Computed values

formula; symmetry; system; theory; remark; result; experimental value
FeCo; R-3m; -1.5% uniaxial deformation along [0001]; GGA-PBEsol; -; "average electron speed at the Fermi level 2.695 10⁵ m/s; largest atomic spin magnetic moment 2.380 μB; E_strained − E_unstrained 2.177 meV per atom; uniaxial tensile stress (negative in compression) -4.097 GPa"; unstrained FeCo (Pm-3m): ordered moment = 2.9 μB (for Fe)
WSeTe; -; sheet, +1% uniaxial strain in its plane, at right angles to a shortest lattice vector; GGA-PBEsol; -; "lattice parameter a 3.371 angstrom; lattice constant b 5.882 angstrom; average nearest-neighbor distance 2.589 angstrom; thickness d from the bottommost to the topmost atom 3.752 angstrom; minimum distance from W to its nearest neighbors 2.529 angstrom; distance from tungsten to the furthest atom in its first coordination sphere 2.711 angstrom"; -
SnSrSe3; P63/mmc; -; rSCAN; doubtful: it includes the strain energy of another functional's geometry; formation energy -0.93 eV atom⁻¹; -
ordered Cd0.5Hg0.5Te; P3m1; -; r²SCAN; -; formation energy -0.37 eV atom⁻¹; -
K2TaBiO6; P4/mmm; -; DFT-LDA; doubtful: it includes the strain energy of another functional's geometry; formation energy -2.20 eV atom⁻¹; -
CuAl; R-3m; ε_biax = -2% in the (0001) plane; optB88-vdW; -; "density of states within about 0.2 eV of the Fermi energy 0.324 states/eV per atom; average electron speed at the Fermi level 9.228 10⁵ m/s; E_strained − E_unstrained 6.201 meV per atom; half-trace of the in-plane stress tensor (compression negative) -3.965 GPa"; -
Ga2Al3BN6; P3m1; -; PET-OMAD-S (machine-learned potential); without LO-TO splitting; highest Γ-point phonon frequency 1119 cm^-1; -
SnZnS2; R3m; +1.2% biaxial strain in the (0001) plane; rev-vdW-DF2; doubtful; half-trace of the in-plane stress tensor (compression negative) 1.225 GPa; -
Sn2CdMgSb4; I-4; -; GGA-PBEsol; -; atomic volume 34.3 Å3/atom; -
AlGaIn3Sb5; R3m; -; MACE-MPA-0+D3(BJ) (machine-learned potential); -; "elastic stiffness constant C44 16.57 GPa; Hill-averaged Poisson ratio 0.320; Vickers hardness predicted by an empirical model 2.949 GPa; longitudinal sound speed in the polycrystalline material 3.696 km/s; shear sound speed (polycrystalline) 1.902 km/s; Debye temperature (elastic) 199.1 K"; -
YInAl2N4; P4/mmm; -; PET-OMat-S+D3(BJ) (machine-learned potential); -; atomic volume 11.4 Å3/atom; -
In2Ag2SeTe3; Amm2; -; PET-MAD-S 1.6 (machine-learned potential); -; B_0 38 GPa; -